First-principles data

crystal, space group, theory, remark, result
Bi17W3O33, P1, HSE, -, computed minimum direct band gap 1.28 eV
AcRh(AsO4)2, C2/m, r²SCAN, -, computed minimum direct band gap 1.96 eV; computed band gap including spin-orbit coupling 1.78 eV
C8H10N2O4, P-1, r2SCAN+rVV10, -, computed minimum direct band gap 3.32 eV
Sc4OsCl4, C2/c, r²SCAN, -, computed minimum direct band gap 0.89 eV; computed band gap including spin-orbit coupling 0.73 eV
Ra2PdO3, Immm, HSE, -, computed minimum direct band gap 2.03 eV; computed band gap including spin-orbit coupling 1.42 eV; computed direct band gap with SOC 2.01 eV
Rb2LiIrF6, Fm-3m, HSE, -, computed minimum direct band gap 4.52 eV; computed band gap including spin-orbit coupling 4.24 eV; computed direct band gap with SOC 4.24 eV
BiGaTe2, R-3m, r2SCAN+rVV10, -, computed minimum direct band gap 0.19 eV; computed band gap including spin-orbit coupling 0.00 eV
Sr3Sn2S7, Pbam, r²SCAN, -, computed minimum direct band gap 0.81 eV; computed band gap including spin-orbit coupling 0.76 eV
BaBiF6, R-3m, HSE, -, computed minimum direct band gap 1.59 eV; computed band gap including spin-orbit coupling 1.25 eV
AgAl3As2Te2, P-4m2, HSE, -, computed minimum direct band gap 1.64 eV; computed band gap including spin-orbit coupling 1.47 eV; computed direct band gap with SOC 1.49 eV
Cs2AsOF5, I4mm, HSE, -, computed minimum direct band gap 5.48 eV; computed band gap including spin-orbit coupling 5.42 eV
Li6Zr2O7, C2/c, HSE, -, computed minimum direct band gap 5.75 eV; computed band gap including spin-orbit coupling 5.71 eV
Cs3Nd2ScTe6, C2/m, HSE, 4f levels left out, computed minimum direct band gap 2.37 eV; computed band gap including spin-orbit coupling 1.49 eV; computed direct band gap with SOC 2.17 eV
Bi2InS4Cl, C2/m, HSE, -, computed minimum direct band gap 2.41 eV; computed band gap including spin-orbit coupling 2.09 eV; computed direct band gap with SOC 2.16 eV
Ca3HgF8, Pm-3m, HSE, -, computed minimum direct band gap 5.61 eV; computed band gap including spin-orbit coupling 5.23 eV; computed direct band gap with SOC 5.34 eV
Mg7Si8O22(O2), C2/m, HSE, -, computed minimum direct band gap 5.68 eV; computed band gap including spin-orbit coupling 5.68 eV
Y2CBr2, P-3m1, HSE, -, computed minimum direct band gap 1.65 eV; computed band gap including spin-orbit coupling 1.50 eV
Gd3Fe5O12, Ia-3d, r2SCAN+U, -, computed minimum direct band gap 2.23 eV
Mg2(SO3)(SO4), P-1, HSE, -, computed minimum direct band gap 6.74 eV; computed band gap including spin-orbit coupling 6.61 eV
C11H10BrNO2, P21, HSE, -, computed minimum direct band gap 4.00 eV; computed band gap including spin-orbit coupling 3.88 eV
KNaCuBr3, P21/m, HSE, -, computed minimum direct band gap 3.69 eV; computed band gap including spin-orbit coupling 3.67 eV
Cs2PoF6, P-3m1, HSE, -, computed minimum direct band gap 6.09 eV; computed band gap including spin-orbit coupling 4.87 eV; computed direct band gap with SOC 4.93 eV
RbLaO2, P63/mmc, HSE, -, computed minimum direct band gap 5.03 eV; computed band gap including spin-orbit coupling 4.95 eV
Cs2TeOF4, Cmcm, HSE, -, computed minimum direct band gap 6.69 eV; computed band gap including spin-orbit coupling 6.57 eV; computed direct band gap with SOC 6.60 eV